Simulation summary

According to rVV10, a Cr atom occupying a Hf lattice site (Cr$_{Hf}$) in hexagonal hafnium diboride (with 12.5% chromium) has a DOS near E$_F$ (about ±0.4 eV) of 0.217 states/eV per atom.
According to DFT-LDA, a neutral vacant Pd site (Va$_{Pd}$) (site 4 of 4) in Pd$_{13}$Tl$_9$ [P$\bar{3}$m1] (44-atom supercell) has a DOS near E$_F$ (about ±0.4 eV) of 0.381 states/eV per atom.
At the HSE06 hybrid DFT level, Si substituting for Ni (site 2 of 2) in CaNi4O8 [R-3m] (1 in 8) shows a DOS near E$_F$ (about ±0.4 eV) of 0.002 states/eV per atom, a net magnetic moment of the simulation cell (spin only) of 4 Bohr magnetons and a largest local spin magnetic moment μ$_{spin}$ of 1.729 Bohr magnetons.
At the r²SCAN+rVV10 level, Nb$_2$Co$_3$Ir$_3$ [Fmmm] shows a DOS near E$_F$ (about ±0.4 eV) of 0.635 states/eV per atom and a mixing energy relative to NbIr$_3$ and NbCo$_3$ in the Pm$\bar{3}$m structure of 13.90 meV atom⁻¹.
At the mBEEF level, Ta2Ru5Al3 [P-1] shows a DOS near E$_F$ (about ±0.4 eV) of 0.380 states/eV per atom.
According to r2SCAN meta-GGA, an Al atom occupying a Sn lattice site (Al$_{Sn}$) in Pd$_2$Sn [Pnma] (substituted fraction x = 1/8) has a DOS near E$_F$ (about ±0.4 eV) of 0.314 states/eV per atom.
According to DFT (PBEsol), neutral Si on the Ni site (Si$_{Ni}$) in Ti$_2$CoNi$_2$Si$_4$ [P$\bar{3}$m1] (36-atom supercell) has a DOS near E$_F$ (about ±0.4 eV) of 0.383 states/eV per atom.
According to r2SCAN meta-GGA, LuScMnFe$_3$C$_4$ [C2] has a DOS near E$_F$ (about ±0.4 eV) of 0.532 states/eV per atom and a mixing energy relative to LuScMn$_4$C$_4$ and LuScFe$_4$C$_4$ in the F222 structure of -5.378 meV atom⁻¹.
According to HSE06 hybrid DFT, Y$_8$NSe$_3$S$_3$ [R$\bar{3}$m] has a DOS near E$_F$ (about ±0.4 eV) of 0.294 states/eV per atom.
At the DFT (PBEsol) level, a Fe atom occupying a Mo lattice site (Fe$_{Mo}$) in TiTaMoRh [F$\bar{4}$3m] (substituted fraction x = 1/8) shows a DOS near E$_F$ (about ±0.4 eV) of 0.642 states/eV per atom and a spin polarization around the Fermi energy of 6.89 %.
According to HSE06+D3(BJ), neutral Se on the S site (Se$_{S}$) (next to 2 Ta and 1 W) in Ta$_3$WS$_6$Se$_2$ [Imm2] (24-atom supercell) has a DOS near E$_F$ (about ±0.4 eV) of 0.358 states/eV per atom.
At the BEEF-vdW level, Pd$_2$P [Cmc2$_1$] shows a DOS near E$_F$ (about ±0.4 eV) of 0.347 states/eV per atom.
According to r2SCAN meta-GGA, orthorhombic dimolybdenum carbide has a DOS near E$_F$ (about ±0.4 eV) of 0.546 states/eV per atom.
According to r²SCAN+SOC, a Ga atom occupying an Al lattice site (Ga$_{Al}$) (next to 6 Ag, 7 Al and 1 Y) in YAg$_5$Al$_7$ [C2] (substituted fraction x = 1/14) has a DOS near E$_F$ (about ±0.4 eV) of 0.241 states/eV per atom.
At the vdW-DF2 level, Zr3Al2 [P42/mnm] shows a DOS near E$_F$ (about ±0.4 eV) of 1.055 states/eV per atom.
At the mBEEF level, NbMoO$_5$ [P4/nmm] shows a DOS near E$_F$ (about ±0.4 eV) of 0.332 states/eV per atom.
At the DFT (PBEsol) level, Zn substituting for Fe in L10 FePt [P4/mmm] (6.25% Zn) shows a DOS near E$_F$ (about ±0.4 eV) of 0.765 states/eV per atom, a spin polarization around the Fermi energy of -33.78 %, a net magnetic moment of the simulation cell (spin only) of 48.92 Bohr magnetons and a largest local spin magnetic moment μ$_{spin}$ of 2.979 Bohr magnetons.
According to DFT (PBEsol), Ca$_2$RuAg$_3$O$_6$ [C2/m] (remark: not the ground state; doubtful: the moment doesn't fit the electron count, so bands are partly filled on this k-mesh) has a DOS near E$_F$ (about ±0.4 eV) of 0.266 states/eV per atom, a spin polarization around the Fermi energy of 33.98 % and a largest local spin magnetic moment μ$_{spin}$ of 1.544 Bohr magnetons.
According to HSE06 hybrid DFT, La2PdGe2 [C2/m] has a DOS near E$_F$ (about ±0.4 eV) of 0.420 states/eV per atom.
At the rev-vdW-DF2 level, Mo$_3$Re$_2$S$_{10}$ [Cm] shows a DOS near E$_F$ (about ±0.4 eV) of 0.377 states/eV per atom.
According to r2SCAN meta-GGA, a Sb atom occupying a Te lattice site (Sb$_{Te}$) (next to 1 Pt and 2 V) in a sheet of PtV$_2$Te$_6$ (substituted fraction x = 1/18) has a DOS near E$_F$ (about ±0.4 eV) of 0.451 states/eV per atom, a spin polarization around the Fermi energy of 38.69 % and a largest local spin magnetic moment μ$_{spin}$ of 1.976 Bohr magnetons.
According to HSE06 hybrid DFT, neutral Ta on the Mo site (Ta$_{Mo}$) in TaNbMoP$_3$ [Cm] (36-atom supercell) has a DOS near E$_F$ (about ±0.4 eV) of 0.288 states/eV per atom.
At the DFT (PBEsol) level, Sc$_8$Se$_7$N [I4/mmm] (distant pair) shows a DOS near E$_F$ (about ±0.4 eV) of 0.550 states/eV per atom.
According to HSE06 hybrid DFT, a neutral vacant Cr site (Va$_{Cr}$) in ScTaCr$_4$ [F$\bar{4}$3m] (24-atom supercell) has a DOS near E$_F$ (about ±0.4 eV) of 0.643 states/eV per atom.
At the OFR2 level, a Zr atom occupying a Hf lattice site (Zr$_{Hf}$) in HfVCo$_4$ [F$\bar{4}$3m] (substituted fraction x = 1/4) shows a DOS near E$_F$ (about ±0.4 eV) of 1.322 states/eV per atom, a spin polarization around the Fermi energy of 1.66 % and a largest local spin magnetic moment μ$_{spin}$ of 1.430 Bohr magnetons.
At the DFT-LDA level, Sc$_2$Co$_3$Cu$_4$ [Fmmm] shows a DOS near E$_F$ (about ±0.4 eV) of 0.796 states/eV per atom, a spin polarization around the Fermi energy of -31.35 % and a largest local spin magnetic moment μ$_{spin}$ of 1.061 Bohr magnetons.
At the r²SCAN+D3(BJ)-ATM level, Hf$_4$ZrCN$_4$ [I4mm] (remark: doubtful) shows a DOS near E$_F$ (about ±0.4 eV) of 0.253 states/eV per atom.
At the r²SCAN+rVV10 level, NbAu$_2$ [P6/mmm] shows a DOS near E$_F$ (about ±0.4 eV) of 0.336 states/eV per atom.
According to DFT (PBEsol), a Hf atom occupying a Zr lattice site (Hf$_{Zr}$) in CrB-type zirconium monosilicide (substituted fraction x = 1/12) has a DOS near E$_F$ (about ±0.4 eV) of 0.333 states/eV per atom.
According to mBEEF, a Zr atom occupying a Hf lattice site (Zr$_{Hf}$) in Hf$_2$TaRu [P4/mmm] (substituted fraction x = 1/16) has a DOS near E$_F$ (about ±0.4 eV) of 0.845 states/eV per atom.
According to r2SCAN meta-GGA, Ir3Co4 [R3m] has a DOS near E$_F$ (about ±0.4 eV) of 1.018 states/eV per atom, a spin polarization around the Fermi energy of -39.01 % and a largest local spin magnetic moment μ$_{spin}$ of 1.992 Bohr magnetons.
According to optB86b-vdW, Nb$_6$MoRu [I4/mmm] has a DOS near E$_F$ (about ±0.4 eV) of 0.738 states/eV per atom.